Calculated properties

Compound, Space group, Case, Method, Result
VOCl, No. 59, "two-dimensional structure, layer count 1", r²SCAN+D3(BJ), cleavage energy 0.3 J/m2
Nb2CrMn, P4/mmm, "neutral Nb vacancy, 32-atom cell, from the pure elements", r²SCAN+rVV10, defect formation energy 5.3 eV